Calculated properties

[DFT (r2SCAN)] rhombohedral intermetallic Pd7Ag6 in R-3m, #166, (10-11) slab, 4.4 Å thick layer: average nearest-neighbor distance = 2.677 Å, height difference between the highest and lowest nuclei in the film = 3.550 Å, shortest interatomic distance = 2.600 Å
[DFT (r2SCAN)] HfSe in I41md, (100) surface, 7.0 Å film: average nearest-neighbor distance = 2.660 Å, height difference between the highest and lowest nuclei in the film = 5.760 Å, shortest interatomic distance = 2.566 Å
[DFT (PBEsol)] orthorhombic SnSi3CGe3 in Amm2, #38, (010) slab, 16.5 Å thick layer: average nearest-neighbor distance = 2.222 Å, height difference between the highest and lowest nuclei in the film = 16.92 Å, shortest interatomic distance = 1.907 Å
[hybrid DFT (HSE06)] monoclinic lanthanum bismuth oxide (LaBiO4) in C2/c, #15, (001) slab, 6.2 Å thick layer: average nearest-neighbor distance = 2.115 Å, height difference between the highest and lowest nuclei in the film = 5.368 Å, shortest interatomic distance = 2.002 Å
[DFT (r2SCAN)] tetragonal intermetallic Au2AgZn in P4/mmm, #123, (110) slab, 4.2 Å thick layer: average nearest-neighbor distance = 2.687 Å, height difference between the highest and lowest nuclei in the film = 2.630 Å, shortest interatomic distance = 2.637 Å
[DFT (PBEsol)] hexagonal intermetallic Nb2Mn3Al in P6_3/mmc, #194, (10-10) slab, 8.3 Å thick layer: average nearest-neighbor distance = 2.423 Å, height difference between the highest and lowest nuclei in the film = 7.288 Å, shortest interatomic distance = 1.976 Å
[DFT (PBEsol)] monoclinic lanthanum copper phosphide (LaCu3P2) in C2/m, #12, (100) slab, 6.6 Å thick layer: average nearest-neighbor distance = 2.401 Å, height difference between the highest and lowest nuclei in the film = 4.695 Å, shortest interatomic distance = 2.255 Å
[DFT (r2SCAN)] PtPd2Ag6 in C2/m, (100) surface, 12.7 Å film: average nearest-neighbor distance = 2.790 Å, height difference between the highest and lowest nuclei in the film = 11.29 Å, shortest interatomic distance = 2.694 Å
[DFT (r2SCAN)] monoclinic hafnium titanium nitride (HfTiN) in C2/m, #12, (001) slab, 9.7 Å thick layer: average nearest-neighbor distance = 2.119 Å, height difference between the highest and lowest nuclei in the film = 7.478 Å, shortest interatomic distance = 2.050 Å
[DFT (r2SCAN)] monoclinic GeSiO4 in Pc, #7, (010) slab, 14.2 Å thick layer: average nearest-neighbor distance = 1.639 Å, height difference between the highest and lowest nuclei in the film = 13.52 Å, shortest interatomic distance = 1.608 Å
[HSE06+D3] ScSiTe3 in P-31m, sheet, 2 layers: average nearest-neighbor distance = 2.551 Å, distance between the outermost atomic planes = 11.04 Å, average interlayer distance d = 7.319 Å
[hybrid DFT (HSE06)] monoclinic Ge2SeTe in Cm, #8, (010) slab, 4.0 Å thick layer: average nearest-neighbor distance = 2.605 Å, height difference between the highest and lowest nuclei in the film = 1.964 Å, shortest interatomic distance = 2.557 Å